Computed values

compound  symmetry  system  functional  remark  formation energy [eV]
HfSnPtSe<sub>6</sub>  Cm, no. 8  point defect H<sub>i</sub><sup>×</sup>, relative to the pure elements, supercell of 27 atoms  PET-OMat-S+D3(BJ) (machine-learned potential)  -  0.43
Ni<sub>2</sub>Mo<sub>3</sub>O<sub>8</sub>  P6<sub>3</sub>mc, no. 186  point defect V<sub>O</sub><sup>×</sup> (next to 3 Mo), relative to the pure elements, supercell of 26 atoms  SOGGA11  doubtful: it includes the strain energy of another functional's geometry  4.12
GaAl2PSb2  Cm  neutral Sb-on-P antisite, 30-atom cell, from the pure elements  PET-MAD-S 1.6 (machine-learned potential)  -  0.66
ScPt2Ag  I4/mmm  neutral Sc vacancy, 32-atom cell, from the pure elements  r2SCAN  -  4.46
BaPd<sub>2</sub>Bi<sub>3</sub>  R-3m, no. 166  point defect V<sub>Pd</sub><sup>×</sup> (next to 6 Bi), relative to the pure elements, supercell of 24 atoms  HSE06  doubtful: it includes the strain energy of another functional's geometry  1.78
Pb<sub>4</sub>CdSe<sub>2</sub>Te<sub>3</sub>  Cm, no. 8  point defect Te<sub>Pb</sub><sup>×</sup> (site 1 of 4), relative to the pure elements, supercell of 30 atoms  PET-MAD-S 1.6 (machine-learned potential)  -  2.02
Ta<sub>2</sub>PtAl<sub>3</sub>  R-3m, no. 166  point defect N<sub>i</sub><sup>×</sup>, relative to the pure elements, supercell of 24 atoms  PET-MAD-S 1.6 (machine-learned potential)  -  0.29
ordered La<sub>7</sub>In<sub>0.5</sub>Al<sub>0.5</sub>  P4/mmm, no. 123  point defect In<sub>i</sub><sup>×</sup>, relative to the pure elements, supercell of 32 atoms  r2SCAN  -  -0.42
Au<sub>3</sub>Cu<sub>5</sub>Sn<sub>8</sub>  P3m1, no. 156  point defect V<sub>Cu</sub><sup>×</sup> (site 4 of 5), relative to the pure elements, supercell of 48 atoms  PBEsol  -  0.42
ordered PbSe<sub>0.5</sub>Te<sub>0.5</sub>  Pmmn, no. 59  point defect F<sub>i</sub><sup>×</sup>, relative to the pure elements, supercell of 32 atoms  LDA  doubtful: it includes the strain energy of another functional's geometry  -2.54
BeInAlSe4  I-4  neutral Al-on-In antisite, 56-atom cell, from the pure elements  TM  doubtful: it includes the strain energy of another functional's geometry  -0.57
La<sub>6</sub>Bi<sub>2</sub>AsTe<sub>3</sub>  P-1, no. 2  point defect V<sub>Te</sub><sup>×</sup> (site 1 of 2), relative to the pure elements, supercell of 36 atoms  PET-MAD-S 1.6 (machine-learned potential)  -  4.76
Ti4Zn  I4/mmm  neutral Ti vacancy (next to 8 Ti and 4 Zn), 25-atom cell, Ti-rich  PET-MAD-S 1.6 (machine-learned potential)  doubtful: it relaxed to a cell whose proportions differ from the given one's by over 8%  1.85
MgLaCuZn  F-43m, no. 216  point defect Cu<sub>Mg</sub><sup>×</sup>, relative to the pure elements, supercell of 32 atoms  HSE06  doubtful: it includes the strain energy of another functional's geometry  0.91
SrCaNI  P6<sub>3</sub>mc, no. 186  point defect V<sub>I</sub><sup>×</sup>, relative to the pure elements, supercell of 32 atoms  PBEsol+D3(BJ)  doubtful: it includes the strain energy of another functional's geometry  4.24
LaHfP<sub>2</sub>  R-3m, no. 166  point defect V<sub>Hf</sub><sup>×</sup>, relative to the pure elements, supercell of 28 atoms  r2SCAN  -  4.46
Hf2Rh  Fd-3m  neutral Rh vacancy, 24-atom cell, Rh-rich  PBEsol  -  2.94
ordered Mg<sub>0.75</sub>Zn<sub>0.25</sub>Pt  I4/mmm, no. 139  point defect V<sub>Zn</sub><sup>×</sup>, relative to the pure elements, supercell of 32 atoms  r2SCAN  doubtful  1.96
FePt<sub>12</sub>In<sub>3</sub>  P4/mmm, no. 123  point defect V<sub>Pt</sub><sup>×</sup> (site 1 of 5), relative to the pure elements, supercell of 32 atoms  PET-OMat-S (machine-learned potential)  -  1.46
Al6P3As2Sb  Cm  neutral As-on-P antisite (site 2 of 3), 72-atom cell, from the pure elements  r²SCAN+SOC  doubtful: it includes the strain energy of another functional's geometry  0.14
Ga<sub>5</sub>AlAs<sub>2</sub>Sb<sub>4</sub>  Pmm2, no. 25  point defect Ga<sub>Sb</sub><sup>×</sup> (site 4 of 4), relative to the pure elements, supercell of 24 atoms  BEEF-vdW  doubtful: it includes the strain energy of another functional's geometry  0.98
Sc<sub>6</sub>InS<sub>4</sub>  P2<sub>1</sub>/m, no. 11  point defect Sc<sub>i</sub><sup>×</sup>, relative to the pure elements, supercell of 44 atoms  HSE06  doubtful: it includes the strain energy of another functional's geometry  3.93
MgZrCo  Cmcm, no. 63  point defect Mg<sub>Co</sub><sup>×</sup>, relative to the pure elements, supercell of 36 atoms  HSE06  doubtful: it includes the strain energy of another functional's geometry  1.60
Ba2Au3Si  Pmm2  neutral Si vacancy, 24-atom cell, from the pure elements  PBEsol  -  0.83